Calculated properties

Cd$_3$HgS$_4$ in Amm2, #38, +1.5% (010) biaxial strain by AM05 -> electron effective mass m* 0.09 mₑ
CoNi$_3$Se$_4$ in P$\bar{4}$3m, #215, -1% (110) biaxial strain by DFT-PBEsol -> DOS near E$_F$ (about ±0.2 eV) 0.771 states/eV per atom, spin polarization around the Fermi energy 30.15 %, max. atomic spin moment m$_s$ 0.985 μB, orbital part of the moment on the most strongly magnetic element 0.037 μB, elastic strain energy 0.905 meV/atom, direction-averaged in-plane stress σ$_{ip}$ (positive for tension) -0.759 GPa
tetragonal Sc3Au2Hg in P4/mmm by hybrid DFT (HSE06) -> calculated bandgap energy 0.0 eV
Al$_2$GaPd$_3$Zr$_3$ in Ama2, #40 by hybrid DFT (HSE06) -> calculated bandgap energy 0.0 eV
BaCdSe$_4$Ti in P2$_1$/m, #11, +2% (100) biaxial strain by MACE-MPA-0 (machine-learned potential) (remark: doubtful: it relaxed to a cell whose proportions differ from the given one's by over 8%) -> elastic strain energy 1.400 meV/atom, direction-averaged in-plane stress σ$_{ip}$ (positive for tension) 0.321 GPa
Na2SnSeTe in P21/m by DFT (r2SCAN) -> mass density 3.794 g/cc, mean NN distance 2.804 Å, lattice parameter a 8.500 Å, b 4.320 Å, unit-cell edge length c 9.134 Å, lattice parameter β (conventional cell) 104.3 °
InN$_4$Sc$_3$ in Pm$\bar{3}$m, #221, +2% (001) biaxial strain by DFT (LDA) -> cell volume per atom 12 Å³/atom
MgPbSe$_3$Sn in P3m1, #156 by DFT-PBEsol -> formation enthalpy -0.7 eV/atom
CuIrLa in Imma, #74 by DFT (r2SCAN) -> lattice parameter a 5.019 Å, b 5.678 Å, unit-cell edge length c 7.723 Å, mass density 11.91 g/cc, mean NN distance 2.752 Å
Ba3ScAlO6 in I4mm by DFT (r2SCAN) -> cell volume per atom 16 Å³/atom
IrRhSi$_2$ in P2$_1$/m, #11, -1% (010) biaxial strain by DFT (r2SCAN) -> cell volume per atom 14 Å³/atom
C$_{10}$H$_8$N$_6$ in P2$_1$/c, #14, +1.12% [100]/[010] shear strain by r²SCAN+D4 -> electron effective mass m* 6.29 mₑ
CoNiZr in Cmcm, #63 by HISS -> cell volume per atom 14 Å³/atom
AlC$_3$Hf$_4$ in P6$_3$/mmc, #194 by DFT (r2SCAN) -> optical reflectance for 589 nm light 51.13 %, optical constant n at 589 nm 3.476, optical extinction coefficient at a wavelength of 589 nm 2.901, optical constant n at 193 nm 1.919, optical extinction coefficient at a wavelength of 193 nm 1.777
CdPb$_3$S$_3$Se$_3$Zn$_2$ in Cm, #8 by MACE-MPA-0 (machine-learned potential) (remark: without LO-TO splitting) -> highest optical phonon frequency at Γ 271 cm^-1
BaGePRu$_2$ in I4mm, #107 by PET-OMAD-S (machine-learned potential) -> lowest optical phonon frequency at Γ (imaginary shown as negative) 94.14 cm^-1